monoclinic CrLi4O6Sb (No. 5) by r2SCAN meta-GGA => computed bandgap energy 3.19 eV
rhombohedral Eu2Ir5P2 (No. 166) by r2SCAN meta-GGA => average volume per atom 17.0 A^3/atom
rhombohedral CsCu2P (No. 166) by HSE06 hybrid DFT => computed direct gap Eg^dir 2.34 eV, ρ_calc 4.12 g/cm³, signed distance to the hull of all other phases (positive above) -22 meV/atom
triclinic B2CrNaO5 (No. 2) by r²SCAN+U => net magnetization 0.00 μB/atom
hexagonal Mo3Sc2Zn (No. 194) by GGA-PBE => net magnetization 0.00 μB/atom
monoclinic F6K2MnPd (No. 14) by HSE06 hybrid DFT => net magnetization 0.30 μB/atom
tetragonal Cd3Se4Tl2 (No. 132) by r²SCAN+rVV10 => computed direct gap Eg^dir 1.70 eV
tetragonal Ba2S4Zr (No. 139) by r²SCANh => heat of formation -2.27 eV per atom
rhombohedral CNTl (No. 160) by r2SCAN meta-GGA => ρ_calc 6.29 g/cm³, signed distance to the hull of all other phases (positive above) 374 meV/atom, cohesive energy 4.46 eV per atom [observed: CNTl (CsCl type, Pm-3m): density 5.96 g/cm³]
rhombohedral EuO2Rb (No. 166) by GGA-PBEsol => energy to promote an f electron to empty band states (Hubbard-I limit) 7.5 eV
trigonal LiSbSnYb2Zn (No. 156), no spin by r2SCAN meta-GGA => heat of formation -0.80 eV per atom
trigonal CN3U5 (No. 156) by r2SCAN meta-GGA => −ΔE for reaction with Fe(s) 0.00 eV per atom, first-stage gravimetric Fe uptake capacity 0.0 %
monoclinic ordered Na0.2Li0.8Cl (No. 12) by r2SCAN meta-GGA => heat of formation -2.06 eV per atom
tetragonal LiMn2NS (No. 123) by r2SCAN meta-GGA => highest magnetic moment on any atom 3.67 μB, saturation magnetic polarisation Js 0.00 T, energy by which FM order is favored over the best competing order -364 meV per magnetic atom
hexagonal B2Os2ScW (No. 189) by r2SCAN meta-GGA => computed bandgap energy 0.00 eV
cubic CoH6MgNa (No. 216) by GGA-PBE => heat of formation -0.23 eV per atom